Simulation summary

Calculations on W in #223 with DFT (r2SCAN) yield a bulk modulus of 316 GPa. Experiment gives W (Im-3m) a bulk modulus of 323.2 GPa (300 K). Calculations on BiSc₂Se in #166 with DFT (r2SCAN) yield a bulk modulus of 73 GPa. Calculations on In₃Ni₉H₂ in #164 with DFT (r2SCAN) yield a bulk modulus of 180 GPa. With DFT (r2SCAN), we obtain for Hf2Ta2Al3 in P6/mmm a bulk modulus of 151 GPa. With DFT (r2SCAN), we obtain for CaSr₂BN₃ in #123 a bulk modulus of 76 GPa. Calculations on Tm2CdIn5 in Pbam with DFT (r2SCAN) yield a bulk modulus of 65 GPa. With DFT (r2SCAN), we obtain for Cu2CdSnTe3S in Cm a bulk modulus of 53 GPa. Calculations on CuYBaSe₃ in #63 with DFT (r2SCAN) yield a bulk modulus of 50 GPa. With DFT (r2SCAN), we obtain for Sr₃TeO₆ in #14 a bulk modulus of 113 GPa. With DFT (r2SCAN), we obtain for Nd2RhCu in P21/m a bulk modulus of 73 GPa. With r2SCAN+rVV10, we obtain for TaCu₃Se₄ in #121 a bulk modulus of 75 GPa. With r2SCAN+rVV10, we obtain for PdNiTe in #62 a bulk modulus of 137 GPa. With DFT (r2SCAN), we obtain for Ti3Mn in Immm a bulk modulus of 144 GPa. With DFT (r2SCAN), we obtain for Rh₃LaGe₂ in #194 a bulk modulus of 130 GPa. Calculations on Ga₅La₃O₁₂ in #230 with DFT (r2SCAN) yield a bulk modulus of 161 GPa. Calculations on Zr₄GeTe₃ in #221 with DFT (r2SCAN) yield a bulk modulus of 98 GPa. With DFT (r2SCAN), we obtain for CuSr₂TeO₆ in #87 a bulk modulus of 133 GPa. With DFT (r2SCAN), we obtain for ZnNa₂S₂ in #72 a bulk modulus of 36 GPa. Calculations on AlZnSbTe in #160 with DFT (r2SCAN) yield a bulk modulus of 52 GPa. Calculations on InNi₄Sb in #63 with r2SCAN+rVV10 yield a bulk modulus of 161 GPa. Calculations on IrNd₆O₁₂ in #148 with DFT (r2SCAN) yield a bulk modulus of 140 GPa. Calculations on W₅V₃ in #166 with DFT (r2SCAN) yield a bulk modulus of 272 GPa. Calculations on orthorhombic CeSrO₃ with r2SCAN+rVV10 yield a bulk modulus of 126 GPa. As measured, CeSrO3 (Pnma) has a bulk modulus of 110 GPa (GdFeO3-type perovskite, isothermal, from high-pressure compression). With DFT (r2SCAN), we obtain for Cu3Se2 in P-421m a bulk modulus of 83 GPa.